- MgO (Fm-3m), Ga on Mg's site next to Li on Mg's site, charge +1, spin 1/2, about Cs symmetry, nucleus: O with 1 Ga at 1.99 Å, 4 Mg at 2.08 to 2.18 Å and 1 Li at 2.18 Å, 3.0 Å from the atom with the most spin, mean of 2 alike: r²SCAN on HSE06 geometries (remark: HSE06, which gave the structure, may spread the hole too far) quadrupole coupling eQVzz/h of ¹⁷O -2.81 MHz, net spin on the atom (in its Voronoi cell) 0.021 electrons
- corundum (alumina), nearest-neighbor La_Al–Zr_Al pair, charge +2, spin 1/2, about C1 symmetry, nucleus: O with 4 Al at 1.85 to 1.97 Å, 2.58 Å from the atom with the most spin: r²SCAN on HSE06 geometries quadrupole coupling eQVzz/h of ¹⁷O 1.93 MHz, net spin on the atom (in its Voronoi cell) 0.035 electrons
- baddeleyite-type hafnium oxide, nearest-neighbor Lu_Hf–Ti_Hf pair, charge 0, spin 1/2, about C1 symmetry, nucleus: O with 1 Ti at 2.08 Å and 2 Hf at 2.23 to 2.27 Å, with the most spin: r²SCAN on HSE06 geometries quadrupole coupling eQVzz/h of ¹⁷O -11.3 MHz, net spin on the atom (in its Voronoi cell) 0.701 electrons
- monoclinic ZrO2 (P21/c), Ge on Zr's site next to Sr on Zr's site, charge -1, spin 1/2, about C1 symmetry, nucleus: O with 1 Ge at 1.85 Å, 1 O at 2.12 Å, 1 Zr at 2.17 Å and 1 Sr at 2.54 Å, 2.12 Å from the atom with the most spin: r²SCAN on HSE06 geometries (remark: this charge is never the stable one) quadrupole coupling eQVzz/h of ¹⁷O 7.50 MHz, net spin on the atom (in its Voronoi cell) 0.463 electrons